Calculated properties

r2SCAN predicts that Mg2ZnO3 (No. 36) has a C44 of 52.0 GPa, a C55 of 50.4 GPa and a C66 of 46.2 GPa.
r2SCAN gives BaLaON (No. 26) a C11 of 93.5 GPa, a C12 of 69.9 GPa, a C13 of 53.1 GPa, a C22 of 84.4 GPa, a C23 of 53.9 GPa and a C33 of 50.3 GPa.